Calculated properties

SiI3CH2CHCH2 adsorbed on the (010) surface of NiSi with mixed Ni/Si termination (lattice parameters b < a < c) | rev-vdW-DF2 (remark: this method missed its lab check) | ΔE_ads (negative for stable adsorption): -2.36 eV | ΔE_f [CH4(g)/SiH4(g)/HI(g)/H2(g) reference]: -1.55 eV
tricarbonyl(1,3-cyclohexadiene)ruthenium adsorbed on Si(100)-(2×1), with one OH and one H on each dimer, and every OH on the same side of the row, intact molecule, surface coverage 0.85 nm^-2 | RPBE-D3//r2SCAN+rVV10 (remark: not checked against measurements) | binding energy to the surface (negative if bound): -0.59 eV
SiH2I2 on δ-Ni2Si(100), Ni-terminated, in the b < a < c axis setting | optB88-vdW//rev-vdW-DF2 (remark: the same calculation in rev-vdW-DF2 missed its lab check; an adsorbate has partly split; some starts fell apart, so it may be short-lived) | ΔE_ads (negative for stable adsorption): -2.52 eV | E_form (ref. HI(g), SiH4(g), H2(g)): -3.88 eV
ZrCp(NMe2)3 adsorbed on 4H-SiC(0001), with one OH on each top Si atom, intact molecule, surface coverage 1.02 nm^-2 | ωB97M-V//r2SCAN+rVV10 (remark: not checked against measurements; an idealized termination) | binding energy to the surface (negative if bound): -0.94 eV
isobutane adsorbed on bare Cu(111), intact molecule, surface coverage 1.14 nm^-2 | r2SCAN+rVV10 (remark: this method missed its lab check) | binding energy to the surface (negative if bound): -0.50 eV
(1,3-cyclohexadiene)(methylcyclopentadienyl)iridium adsorbed on hydroxylated α-Al2O3(0001), with 15.3 bridging OH per nm², intact molecule, surface coverage 0.73 nm^-2 | HSE06-D3//r2SCAN+rVV10 (remark: not checked against measurements) | binding energy to the surface (negative if bound): -1.02 eV
HfCl4 adsorbed on hydroxylated monoclinic HfO2(001), with 7.6 bridging OH per nm², coverage 0.95 per nm², intact | RPBE-D3//r2SCAN+rVV10 (remark: not checked against measurements; partly dissociated, with a bond stretched by over 18%) | binding energy to the surface (negative if bound): -1.93 eV
W(CO)6 adsorbate on a hydroxylated TiO2(001) anatase surface with a terminal OH coverage of 4.7 per nm², intact molecule, surface coverage 0.78 nm^-2 | HSE06-D3//r2SCAN+rVV10 (remark: not checked against measurements; the real surface's reconstruction is left out) | binding energy to the surface (negative if bound): -0.76 eV
Zr(NEtMe)4 adsorbed on TiN(111), with a full layer of O in the places of the next N, intact molecule, surface coverage 0.68 nm^-2 | r2SCAN+rVV10 (remark: not checked against measurements; an idealized termination; a bond of the surface opens) | binding energy to the surface (negative if bound): -2.18 eV
Hf(NMe2)4 adsorbed on hydroxylated bixbyite In2O3(111), with 3.4 bridging OH per nm², intact molecule, surface coverage 0.56 nm^-2 | r2SCAN+rVV10 (remark: not checked against measurements; at best metastable, as a reacted form is lower in r2SCAN+rVV10; a bond of the surface opens) | binding energy to the surface (negative if bound): -2.36 eV
MoOF4(ads) on O-precovered Mo(110) with an O areal density of 8.0 × 10^14 cm⁻², 1.12 nm² of surface per periodic cell | optB88-vdW//rev-vdW-DF2 (remark: the same calculation in rev-vdW-DF2 missed its lab check on clean surfaces; the layer rearranges into a higher form than its reference, and a lower one may exist) | ΔE_ads (negative for stable adsorption): -2.29 eV
SiH4 adsorbed on fluorinated wurtzite ZnO(10-10), with 11.9 F per nm², coverage 0.75 per nm², intact | HSE06-D3//r2SCAN+rVV10 (remark: not checked against measurements; the surface is metastable, as it has a lower form) | binding energy to the surface (negative if bound): -0.34 eV
surface-bound SiCl3CH2CHCH2 on silicon-terminated CoSi2(111) | r2SCAN+rVV10//rev-vdW-DF2 (remark: the same calculation in rev-vdW-DF2 missed its lab check) | ΔE_ads (negative for stable adsorption): -0.88 eV | ΔE_f [CH4(g)/SiH4(g)/HCl(g)/H2(g) reference]: -0.21 eV
Hf(NEt2)4 adsorbed on bare Cu2O(111), intact molecule, surface coverage 0.81 nm^-2 | ωB97M-V//r2SCAN+rVV10 (remark: not checked against measurements) | binding energy to the surface (negative if bound): -3.55 eV
surface-bound SiCl3F on silicon-terminated NbSi2(10-12) | optB88-vdW//rev-vdW-DF2 (remark: the same calculation in rev-vdW-DF2 missed its lab check) | ΔE_ads (negative for stable adsorption): -0.50 eV | ΔE_f [HF(g)/SiH4(g)/HCl(g)/H2(g) reference]: -4.26 eV
AlMe2Cl adsorbed on β-Si3N4(10-10) with 4.5 NH2 and 4.5 NH per nm², intact molecule, surface coverage 0.76 nm^-2 | RPBE-D3//r2SCAN+rVV10 (remark: not checked against measurements; counts from the monomer, though the vapour can be largely dimers) | binding energy to the surface (negative if bound): -1.81 eV
Hf(NMe2)4 adsorbed on bare β-Ga2O3(010), intact molecule, surface coverage 0.73 nm^-2 | ωB97M-V//r2SCAN+rVV10 (remark: not checked against measurements; partly dissociated, with a bond stretched by over 18%; the surface is metastable, as it has a lower form; a bond of the surface opens) | binding energy to the surface (negative if bound): -5.90 eV
AlCl3 adsorbed on α-cristobalite SiO2(101) with 4.9 OCH3 per nm², coverage 0.61 per nm², intact | RPA@PBEsol//r2SCAN+rVV10 (remark: not checked against measurements; counts from the monomer, though the vapour can be largely dimers; at best metastable, as a reacted form is lower in r2SCAN+rVV10) | binding energy to the surface (negative if bound): -1.45 eV
cyclo[C(CH3)(SiH3)CHCHCHCH] adsorbed on Sc/Si-terminated ScSi(010) (axes c < a < b) | r2SCAN+rVV10//rev-vdW-DF2 (remark: the same calculation in rev-vdW-DF2 missed its lab check; the program warned about an electronic state) | ΔE_ads (negative for stable adsorption): -2.22 eV | E_form (ref. CH4(g), SiH4(g), H2(g)): 5.25 eV
CH3OH/Ir(111) | RPBE//rev-vdW-DF2 (remark: the same calculation in rev-vdW-DF2 missed its lab check) | ΔE_ads (negative for stable adsorption): -0.04 eV | E_form (ref. CH4(g), H2O(g), H2(g)): 1.25 eV
SiMe3Cl adsorbed on Si0.5Ge0.5(100), with OH on each dimer's Si and H on its Ge, on alternate sides of the row, intact molecule, surface coverage 0.82 nm^-2 | ωB97M-V//r2SCAN+rVV10 (remark: not checked against measurements; one random arrangement of the alloy) | binding energy to the surface (negative if bound): -0.56 eV
RuH2(PF3)4/Ru(0001) | rev-vdW-DF2 (remark: this method missed its lab check; an adsorbed state has a lower form, perhaps behind a barrier; some starts fell apart, so it may be short-lived) | ΔE_ads (negative for stable adsorption): -0.66 eV | formation energy relative to Ru(s), HF(g), PH3(g) and H2(g): -8.39 eV
CH3I adsorbed on Si-terminated TaSi2(10-12) | r2SCAN+rVV10//rev-vdW-DF2 (remark: the same calculation in rev-vdW-DF2 missed its lab check) | ΔE_ads (negative for stable adsorption): -0.64 eV | E_form (ref. CH4(g), HI(g), H2(g)): 0.09 eV
SiMe3Cl adsorbed on bare α-MoO3(010), intact molecule, surface coverage 0.77 nm^-2 | HSE06-D3//r2SCAN+rVV10 (remark: not checked against measurements; at best metastable, as a reacted form is lower in r2SCAN+rVV10) | binding energy to the surface (negative if bound): -0.40 eV
atomic nitrogen on the bare GaAs(110) surface, adsorbate density 0.74 nm^-2 | r2SCAN+rVV10 (remark: this method missed its lab check; a bond of the surface opens) | binding energy to the surface (negative if bound): -3.24 eV | E(adsorbate/surface) − E(surface) − ½E(N2): 1.55 eV
CH4 adsorbed on Al-terminated RuAl(100) | rev-vdW-DF2 (remark: this method missed its lab check) | ΔE_ads (negative for stable adsorption): -0.12 eV
CH3CHCHC(CH3)O adsorbed on the Al/Rh-terminated RhAl(110) surface | RPBE//rev-vdW-DF2 (remark: the same calculation in rev-vdW-DF2 missed its lab check) | ΔE_ads (negative for stable adsorption): -0.23 eV | E_form (ref. CH4(g), H2O(g), H2(g)): 5.74 eV
Hf(NMe2)4 adsorbed on hydroxylated hexagonal La2O3(0001), with 10.0 OH per nm², intact molecule, surface coverage 0.83 nm^-2 | r2SCAN+rVV10 (remark: not checked against measurements; one of several forms of this termination; the surface is metastable, as it has a lower form) | binding energy to the surface (negative if bound): -2.16 eV
atomic Cl adsorbed on hydroxylated tetragonal SrTiO3(001), SrO-ended, with 3.3 OH that bridge two Sr and 3.3 lattice OH per nm², adsorbate density 0.83 nm^-2 | ωB97M-V//r2SCAN+rVV10 (remark: not checked against measurements; the real surface's reconstruction is left out; the surface is metastable, as it has a lower form; a bond of the surface opens) | binding energy to the surface (negative if bound): -1.41 eV | E(adsorbate/surface) − E(surface) − ½E(Cl2): -0.16 eV
MoO2Cl2 adsorbed on a free monolayer of WS2, coverage 0.72 per nm², intact | RPBE-D3//r2SCAN+rVV10 (remark: not checked against measurements) | binding energy to the surface (negative if bound): -0.52 eV